An O atom (bonded to 2 In and 2 Zn at 2.02 to 2.13 Å) in amorphous mixed oxide of indium, gallium and zinc in the atomic proportions 5:1:6 (no defects, quench #7) was studied in LAK on r²SCAN geometries (remark: such values missed their lab check; a learned potential made the glass), where its quadrupole coupling C_Q of ¹⁷O equals 2.87 MHz.
an O vacancy with added Cl near the interface of HfSiO4 on Si(001) (0.4 Å into the amorphous HfSiO4 from interface 1, the upper (001) face of Si against HfSiO4) was studied in HSE (remark: one site in one model), where its net spin moment (charge state +1) equals 0.00 μB, its length of the Cl atom's shortest bond, to Si (charge state +1) equals 2.190 Å and its intrinsic atomic orbital (IAO) charge of the Cl atom (charge state +1) equals -0.16 e.
A Ti atom (bonded to 4 N at 2.05 to 2.11 Å and 1 O at 2.23 Å; bonded to the added N; in the electrode's outer plane) at interstitial N (1.4 Å outside the electrode's outer plane) in a stack of m-phase HfO2(001) film between TiN(111) contacts was studied in r²SCAN ΔSCF (remark: atoms' shifts narrowly missed their lab check; one small model of the interface), where its core-level Ti 2p3/2 binding energy (from the Fermi level, calibrated to one measured line) equals 454.69 eV and its core-level Ti 2p binding-energy shift (relative to the mean line inside the electrode without the defect) equals -0.51 eV.
Within r²SCAN, an interstitial fluorine atom paired with a lithium dopant on a zinc site in InGaZnO4 (indium gallium zinc oxide) (No. 10) (ordered cation arrangement, net magnetization 1 μB (q = -1), 0 μB (q = -2)) (remark: the pair isn't bound at some charges; such values missed their lab check) is found to have an effective phonon energy (charge -1, along the -1/-2 configuration coordinate) of 18 meV, a relaxation energy (charge -2, from the geometry of charge -1) of 1.07 eV, a Huang Rhys factor (charge -2, from the geometry of charge -1) of 36 and an effective phonon energy (charge -2, along the -1/-2 configuration coordinate) of 25 meV.
Within PBEsol ΔSCF on r²SCAN+rVV10 geometries, a surface O atom (bonded to H and 2 Al, and to Al of the adsorbate; 0.1 Å above the adsorbate-free surface's top heavy atom) beside the adsorbed product of the step (O)2AlMe* + H2O → (O)2Al(OH)* + CH4 (earlier: AlMe3 monomer binds at O-H and loses Me as CH4, then the grafted group loses Me as CH4 to another O-H) on hydroxyl-covered (0001) face of alpha-Al2O3 bearing 15.3 bridged OH groups per square nanometre (0.73 nm⁻² coverage) (remark: its lab check passed, but had no case like this; the product may have lower forms) is found to have a core-level O 1s binding energy (from the vacuum level of the adsorbate-free surface, calibrated to one measured line) of 537.25 eV and a core-level O 1s binding-energy shift (relative to the substrate's own line) of 2.91 eV.
Within HSE, a sulfur dopant on a nitrogen site paired with a boron dopant on an aluminum site in AlN (aluminum nitride) (charge 0, spin 1/2, about Cs symmetry, nucleus: N with 1 B at 1.60 Å and 3 Al at 1.90 to 1.93 Å, 1.6 Å from the atom with the most spin, mean of 2 alike) (remark: this charge is never the stable one) is found to have a principal ¹⁴N hyperfine value (smallest in size) of 13.8 MHz, a principal ¹⁴N hyperfine value (middle in size) of 14.1 MHz, a principal ¹⁴N hyperfine value (largest in size) of 18.9 MHz and a core-polarization part of the isotropic ¹⁴N hyperfine coupling of -0.50 MHz.
Within r²SCAN on HSE06 geometries, a tungsten dopant on a hafnium site paired with a lanthanum dopant on a hafnium site in monoclinic HfO2 (No. 14) (charge 0, spin 1/2, about C1 symmetry, nucleus: O with 3 Hf at 2.09 to 2.39 Å, 1 W at 2.17 Å and 1 O at 2.32 Å, 2.17 Å from the atom with the most spin) is found to have a net spin on the atom (in its Voronoi cell) of 0.026 electrons.
Within GGA-PBEsol, the band of the Si-O stretch of OH bonded to Si (mixed with the motion of the slab's own bonds; the lower in wavenumber of 2 such; one mode per cell) at the reacting site after the step O-H* + O-HfI3* → (O)2HfI2* + HI (earlier: HfI4 binds at O-H and loses I as HI) on SiO2 (amorphous, surface OH: 4.1 nm⁻²) (in-plane cell area of 1.5 nm²) (remark: one small patch, and a learned potential made the glass; the product may have lower forms) is found to have a mean length of the stretching bonds of 1.632 Å.
Within r²SCAN, an O atom (bonded to 3 Ga; 3.48 Å from the defect) at interstitial H (charge -1; as a hydroxyl; nearest metals Ga at 2.5 Å, Ga at 2.5 Å, Ga at 2.8 Å, Ga at 2.9 Å and Ga at 3.1 Å) in amorphous Ga2O3 (remark: such values missed their lab check; a learned potential made the glass; metals trap two of the electrons) is found to have a quadrupole coupling C_Q of ¹⁷O of 4.65 MHz and a field-gradient asymmetry η of 0.51.
the gas-phase dissociative electron attachment e⁻ + Mo(C6H6)(CO) → Mo(CO)⁻ + C6H6 was studied in CCSD(T)//ωB97X-D3(BJ) (remark: not checked against measurements; some of this molecule's thresholds have a large triples correction; a ground state's spin is unsure), where its thermochemical threshold energy at 0 K equals 2.00 eV.
Within r²SCAN + transition-state theory, interstitial H in amorphous In-Sn-Zn oxide (In:Sn:Zn = 4:1:1) (150-atom sample no. 1) (remark: a learned potential made the glass; the activation energy is too high, to judge by measurements on In-Ga-Zn oxides) is found to have a log10 of the defect's diffusivity in cm²/s (charge +1, at 100 °C) of -14.9, a log10 of the defect's diffusivity in cm²/s (charge +1, at 200 °C) of -12.1, a log10 of the defect's diffusivity in cm²/s (charge +1, at 300 °C) of -10.3 and a log10 of the defect's diffusivity in cm²/s (charge +1, at 400 °C) of -9.1.
The reaction H(g) + F* → HF(g) (abstraction by a radical) at a surface Si atom on F/Si(111) (A = 1.15 nm² per surface cell) was studied in transition-state theory on rev-vdW-DF2//r²SCAN+rVV10 (remark: r2SCAN+rVV10 missed its lab check on barriers), where its log10 of the rate of crossing the barrier in s⁻¹ (from the gas at 1 Torr, per free site, 400 °C) equals 2.8, its log10 of the rate of crossing the barrier in s⁻¹ (from the gas at 1 Torr, per free site, 600 °C) equals 3.9, its log10 of the rate of crossing the barrier in s⁻¹ (from the gas at 1 Torr, per free site, 800 °C) equals 4.5 and its log10 of the rate of crossing the barrier in s⁻¹ (from the gas at 1 Torr, per free site, 1000 °C) equals 5.0.
Within r²SCAN, a Zn atom (bonded to 4 O; 3.93 Å from the defect) at an O vacancy holding two H (charge 0; as two H on metals; the missing O was bonded to 4 Zn; nearest metals Zn at 1.6 Å, Zn at 2.1 Å, Zn at 2.1 Å, Zn at 2.7 Å and Zn at 3.5 Å) in a-GaZnO (Ga:Zn = 1:5) (remark: not checked against measurements; a learned potential made the glass; includes a lasting rearrangement of the glass; with the core hole its sign may differ) is found to have an initial-state Zn 1s binding-energy shift (relative to its element's mean in the defect-free film) of 0.12 eV and an initial-state Zn 1s binding-energy shift (relative to the same atom without the defect) of 0.24 eV.
Within ωB97M-V/SMD//B3LYP-D4, the intermediate in the aqueous cleavage of the Si-O bond of Si(OH)2F-OSi(OH)3 (a cluster model of SiO2) by acid hydrolysis with H3O⁺ (no further explicit waters, etchant at 1 mol/L, associative path; at this point: adduct) is found to have a Si-O Wiberg bond order (bond to the leaving group) of 0.40, an intrinsic atomic orbital charge on the central Si of 1.98 e and an intrinsic atomic orbital charge on the leaving O of -0.81 e.
a PtSSe (S-Pt-Se from the bottom) on SnS2 bilayer in AbC BcA stacking (site letters run upward, cations lowercase and anions uppercase, layers constrained to equal in-plane lattice constants) was studied in r²SCAN+rVV10 (remark: not checked against measurements), where its energy relative to AbC AbC stacking equals 1.03 meV per unit cell, its interlayer spacing between the facing atomic planes equals 2.982 Å, its electrostatic potential step (vacuum above minus below) equals 663.4 mV, its interlayer shear mode of rigid layers equals 18.0 cm-1, its interlayer breathing mode of rigid layers equals 31.4 cm-1 and its electron transfer from the lower layer to the upper equals 1.31 ×10¹² cm⁻².
Within LAK on r²SCAN geometries, an O atom (bonded to 3 Ga; 2.58 Å from the defect) at an O vacancy holding two H (charge 0; as two H on metals; the missing O was bonded to 3 Ga; nearest metals Ga at 1.9 Å, Ga at 2.0 Å, Ga at 2.1 Å, Ga at 3.7 Å and Ga at 3.9 Å) in a-InGaO (In:Ga = 1:5) (remark: such values missed their lab check; a learned potential made the glass; the sign means little, as η is near 1) is found to have a quadrupole coupling C_Q of ¹⁷O of -3.87 MHz.
Within rev-vdW-DF2, the reaction CH2CCH* + O* → CHCCH* + OH* on Ir(100) is found to have a C-H distance in the transition state (breaking bond) of 1.53 Å, a H-O distance in the transition state (forming bond) of 1.10 Å, a magnitude of the transition state's imaginary frequency (rigid slab) of 659 cm-1, a net Bader charge on the adsorbate in the transition state of -0.95 e and a zero-point correction to the forward barrier of -0.15 eV.
inward diffusion of N at the Mo(100) surface (the most weakly bound atom of an adsorbed layer of 10.1 N atoms/nm² (8 per cell), with the others left on the surface, from its most stable site up to 2.15 Å deep to that 2.15 to 4.3 Å deep) was studied in rev-vdW-DF2 (remark: not checked against measurements), where its overall barrier (without zero-point energy) equals 1.85 eV, its zero-point correction to the barrier equals -0.01 eV and its rate prefactor (300 °C) equals 5.7e+12 s⁻¹.
Within PBEsol on HSE06 geometries, a gold dopant on a hafnium site in ordered Hf0.5Zr0.5O2 (No. 7) (polar orthorhombic phase, Hf and Zr in alternate (001) planes, charge 0, spin 1/2, about C1 symmetry, nucleus: Au with 5 O at 2.00 to 2.20 Å, part of the defect, 2.2 Å from the atom with the most spin) is found to have a net spin on the atom (in its Voronoi cell) of 0.329 electrons.
The band of the symmetric Ru-C stretch of CH bonded to two C and Ru (2 modes per cell) at the reacting site after the step RuCp2 → Ru(C5H5)* + C5H5* on Ru(0001) (clean) (in-plane cell area of 1.0 nm²) was studied in rev-vdW-DF2 (remark: the product may have lower forms), where its mean length of the stretching bonds equals 2.279 Å.
Within RPBE on r²SCAN geometries, Al dissolved in RuSi (ruthenium silicide) (No. 221) (rich limits from the elemental reference phases or the onset of spontaneous vacancy formation, neglecting secondary compound phases) (remark: the same calculation in r2SCAN missed its lab check) is found to have an equilibrium activation energy of diffusion by Si vacancies, from its most stable site (Ru-rich) of 2.41 eV and an equilibrium activation energy of diffusion by Si vacancies, from its most stable site (Si-rich) of 2.88 eV.
Interstitial Cu at the threading mixed (a+c) dislocation in ZnO (P63mc) (Burgers vector 1/3⟨11-23⟩, line along [0001], glide plane (1-100), lowest core structure found, one defect per 10.4 Å of line) was studied in r²SCAN, where its distance from Cu to its nearest atom (at the core, charge +1) equals 1.80 Å, its Löwdin charge of Cu (at the core, charge +1) equals 0.64 e, its distance of its best site from the core's centre (charge +1) equals 4.4 Å and its excess Voronoi volume of its best site in the clean core (charge +1) equals 0.7 %.
Within r²SCAN, a zirconium vacancy defect paired with an interstitial carbon atom in Zr3Al intermetallic (No. 221) (remark: not checked against measurements; probably only metastable against splitting into two defects) is found to have a formation energy relative to that of C's most stable site (extreme Zr-rich limit, where a native defect costs no energy) of 2.80 eV, a formation energy relative to that of C's most stable site (extreme Al-rich limit, where a native defect costs no energy) of 2.37 eV and a formation energy relative to that of C's most stable site (chemical potentials midway between their two extremes) of 2.58 eV.
Al-doped W(100) (one substitutional Al in the topmost layer) was studied in r²SCAN+rVV10 on rescaled rev-vdW-DF2 geometries (remark: the same calculation in rev-vdW-DF2 missed its lab check on pure metals), where its substitution energy (Al taken from solid Al, W returned to solid W) equals -1.39 eV and its segregation energy (from the like site 4.6 Å deep, negative if this site is favored) equals -1.85 eV.